Calculated properties

* triclinic BaAu2SnSeS3 (space group P1, no. 1): r²SCAN+rVV10 average on-site force constant of Ba 44 N/m, average on-site force constant of Au 114 N/m, average on-site force constant of Sn 212 N/m, average on-site force constant of Se 125 N/m, average on-site force constant of S 128 N/m
* rhombohedral AuGaO2 (space group R-3m, no. 166): DFT (r2SCAN) average on-site force constant of Au 176 N/m, average on-site force constant of Ga 262 N/m, average on-site force constant of O 226 N/m
* hexagonal BaGa12O19 (barium hexagallate) (space group P6_3mc, no. 186): DFT (r2SCAN) average on-site force constant of Ba 122 N/m, average on-site force constant of Ga 300 N/m, average on-site force constant of O 239 N/m
* Ag2Cr3SbS8 (space group R-3m): DFT (r2SCAN) average on-site force constant of Ag 67 N/m, average on-site force constant of Cr 181 N/m, average on-site force constant of Sb 190 N/m, average on-site force constant of S 143 N/m
* orthorhombic Tl2SnO3 (space group Pnma, no. 62): DFT (r2SCAN) average on-site force constant of Tl 60 N/m, average on-site force constant of Sn 364 N/m, average on-site force constant of O 155 N/m
* trigonal PbNiIO6 (space group P312, no. 149): DFT (r2SCAN) average on-site force constant of Pb 70 N/m, average on-site force constant of Ni 380 N/m, average on-site force constant of I 755 N/m, average on-site force constant of O 210 N/m
* rhombohedral KFe(CO)3(CN)3 (space group R-3, no. 148): r²SCAN+rVV10 average on-site force constant of K 47 N/m, average on-site force constant of Fe 700 N/m, average on-site force constant of C 757 N/m, average on-site force constant of O 625 N/m, average on-site force constant of N 637 N/m
* rhombohedral AuRhS2 (space group R-3m, no. 166): DFT (r2SCAN) average on-site force constant of Au 115 N/m, average on-site force constant of Rh 301 N/m, average on-site force constant of S 227 N/m
* monoclinic MgFeCr4O8 (space group Cm, no. 8): r²SCAN+U average on-site force constant of Mg 192 N/m, average on-site force constant of Fe 156 N/m, average on-site force constant of Cr 376 N/m, average on-site force constant of O 238 N/m
* cubic Ba2AgSb (space group Fm-3m, no. 225): r²SCAN+rVV10 average on-site force constant of Ba 46 N/m, average on-site force constant of Ag 17 N/m, average on-site force constant of Sb 57 N/m
* orthorhombic Ag3Sb (space group Pmmn, no. 59): DFT (r2SCAN) average on-site force constant of Ag 45 N/m, average on-site force constant of Sb 68 N/m
* tetragonal ordered CuIn0.5Ga0.5Se2 (space group I-42m, no. 121): DFT (r2SCAN) average on-site force constant of Cu 62 N/m, average on-site force constant of In 130 N/m, average on-site force constant of Ga 143 N/m, average on-site force constant of Se 136 N/m